DFT results

With MS2, we obtain for Pb$_{3}$CdSe$_{4}$ (space group #123) (-3% uniaxial strain along [110]) an average DOS within approximately ±0.2 eV of the Fermi level of 0.021 states/eV per atom.
With GGA-PBEsol, we obtain for PbSnBi$_{2}$ (space group #122) an average DOS within approximately ±0.2 eV of the Fermi level of 0.698 states/eV per atom.
Calculations on FePdS2 (space group P-6m2) with LDA yield an average DOS within approximately ±0.2 eV of the Fermi level of 0.819 states/eV per atom, an average band velocity magnitude at E$_{F}$ of 2.906 10⁵ m/s, a maximum local spin moment of 0.000 μB and a spin polarization P close to the Fermi level of -24.09 %.
With r2SCAN+rVV10, we obtain for CuAl$_{8}$ (space group #139) (+2% biaxial strain in the (001) plane) an average DOS within approximately ±0.2 eV of the Fermi level of 0.315 states/eV per atom and an average in-plane stress (tensile positive) of 3.662 GPa.
With HSE, we obtain for Ti2W2Cu3 (space group P3m1) an average DOS within approximately ±0.2 eV of the Fermi level of 0.538 states/eV per atom.
With SOGGA11, we obtain for Mg$_{5}$Y$_{3}$ (space group #139) (on the lattice of Mg5Sc3) an average DOS within approximately ±0.2 eV of the Fermi level of 0.762 states/eV per atom.
With WC, we obtain for LaCuAl4Ge2 (space group R-3m) an average DOS within approximately ±0.2 eV of the Fermi level of 0.195 states/eV per atom.
Calculations on VPt$_{3}$ (space group #139) (on the lattice of VAg3) with r2SCAN-L yield an average DOS within approximately ±0.2 eV of the Fermi level of 0.964 states/eV per atom, an average band velocity magnitude at E$_{F}$ of 3.117 10⁵ m/s, a spin polarization P close to the Fermi level of 49.72 % and a maximum local spin moment of 1.335 μB. Experimentally, unstrained VPt3 (phase not stated) has an ordered moment of 1 μB (for V, 1.7 K, atomically ordered).
Calculations on TiTaIrNi$_{5}$ (space group #25) (-1% biaxial strain in the (010) plane) with GGA-PBEsol (remark: doubtful: the average over energy may be far from the value at the Fermi level itself, and can even change the other way) yield an average DOS within approximately ±0.2 eV of the Fermi level of 0.354 states/eV per atom.
With LDA, we obtain for La$_{2}$TiZnAs$_{2}$O$_{2}$ (space group #115) (+0.75% uniaxial strain along [100]) an average DOS within approximately ±0.2 eV of the Fermi level of 0.543 states/eV per atom.
With r²SCAN, we obtain for TiIr (space group #123) an average DOS within approximately ±0.2 eV of the Fermi level of 0.880 states/eV per atom and an average band velocity magnitude at E$_{F}$ of 4.481 10⁵ m/s.
With WC, we obtain for Cd$_{3}$SbCl$_{3}$ (space group #221) an average DOS within approximately ±0.2 eV of the Fermi level of 0.115 states/eV per atom.
With GGA-PBEsol, we obtain for Cd$_{4}$SnTe$_{5}$ (space group #166) an average DOS within approximately ±0.2 eV of the Fermi level of 0.186 states/eV per atom.
Calculations on WSnS$_{4}$ (space group #8) with HSE12+SOC yield an average DOS within approximately ±0.2 eV of the Fermi level of 0.186 states/eV per atom.
With PBEsol+SOC, we obtain for Nb2MnFeIr2Al2 (space group P-4m2) an average DOS within approximately ±0.2 eV of the Fermi level of 0.273 states/eV per atom, a maximum local spin moment of 1.195 μB and a largest absolute orbital contribution to an atom's magnetic moment of 0.014 μB.
With LDA, we obtain for Ru3Co2 (space group I4/mmm) (+2.4% uniaxial strain along [001]) an average DOS within approximately ±0.2 eV of the Fermi level of 1.275 states/eV per atom, a spin polarization P close to the Fermi level of -7.68 %, a maximum local spin moment of 0.963 μB, a magnetocrystalline anisotropy energy (positive for an easy axis) of -0.003 meV atom⁻¹, a magnetocrystalline anisotropy energy density (positive for an easy axis) of -0.044 MJ/m³ and an orbital magnetic moment μ$_{L}$ of the most magnetic species of 0.042 μB.